When SmCu2Sn2 (P4/nmm) is calculated with r²SCAN, the density is 8.32 g/cc, the energy relative to competing phases is 4 meV/atom and the D(E_F) is 0.31 per eV per atom.
We ran r²SCAN on MoTe2O7 (P21/c) and found that its density is 5.13 g/cc, its energy relative to competing phases is -9 meV/atom and its E_coh per atom is 4.48 eV atom⁻¹.
We ran r²SCAN on nickel cobalt sulfide (No. 12) and found that its density is 4.98 g/cc, its energy relative to competing phases is 71 meV/atom, its E_coh per atom is 4.17 eV atom⁻¹ and its D(E_F) is 0.06 per eV per atom.
When 0D cesium antimony iodide is calculated with r²SCAN, the ΔE_f is -1.04 eV atom⁻¹.
When Ba₂CaP₂ (No. 14) is calculated with r2SCAN+rVV10, the density is 3.78 g/cc, the energy relative to competing phases is 0 meV/atom and the E_coh per atom is 4.06 eV atom⁻¹.
We ran HSE on K₃FeAs₂O₆ (No. 164) and found that its ΔE_f is -1.58 eV atom⁻¹.
We ran r²SCAN on the (101̄2) surface plane of Sc₂Mn₁₂GaGe₁₁ (No. 187) and found that its surface energy is 1.45 J/m^2.
We ran r²SCAN on Ni₅O₄(AsO₄)₂ (No. 2) (remark: the magnetic order is undecided) and found that its max. atomic moment is 1.35 μ_B, its μ_0M is 0.06 T, its absolute value of the spin polarization at E_F is 28 % and its magnetic energy difference ΔE = E_other − E_FM (lowest-energy other order) is -13 meV per magnetic atom.
When murdochite-type Ni₆MnO₈ (No. 225) (start: r²SCAN) is calculated with spin-polarised G₀W₀@r2SCAN (with PBEsol+U's spin-orbit coupling added), the fundamental gap from one-shot GW on top of r2SCAN with SOC included is 2.83 eV, the CBM spin splitting (G0W0+SOC, r²SCAN starting point) is 0.43 eV and the energy of the lowest unoccupied d level above the conduction band minimum (G0W0 on r2SCAN, with SOC) is 0.00 eV.
When the (011̄2) surface plane of Li₂BaTe₂ (No. 164) is calculated with r²SCAN, the surface energy is 0.31 J/m^2.
When MgAl₂GeN₄ (No. 31) is calculated with DD-RSH-CAM with spin-orbit coupling, the computed energy gap is 5.63 eV.
When MgZn₃O₄ (No. 139) is calculated with r²SCAN, the net magnetization is 0.00 μ_B/atom.
We ran r²SCAN on ZrTiW₄ (No. 216) and found that its bulk modulus B_0 is 224 GPa.
When Ti₂TaMo₂ (No. 166) is calculated with r²SCAN (remark: the magnetic order is undecided), the max. atomic moment is 0.10 μ_B, the μ_0M is 0.04 T, the absolute value of the spin polarization at E_F is 3 % and the magnetic energy difference ΔE = E_other − E_FM (lowest-energy other order) is 0.0 meV per magnetic atom.
When Ba₂Ta₂O₇ (No. 63) is calculated with r²SCAN, the ΔE_f is -3.29 eV atom⁻¹.
We ran r²SCAN on the (10-11) surface of LiHo3GeS7 (P63) (remark: may be polar) and found that its surface energy is 0.83 J/m^2.